Task: estimate the r²SCAN+rVV10 result for butanethiol adsorbed on hydroxylated (0001) surface of wurtzite ZnO with 5.6 bridging OH groups per nm² (surface cell area 1.08 nm²) (remark: includes a rearrangement of the surface; the polar slab has an unscreened field).
Answer: shortest distance from the molecule's S to the surface's Zn 2.54 Å and Bader net charge of the adsorbate 0.05 e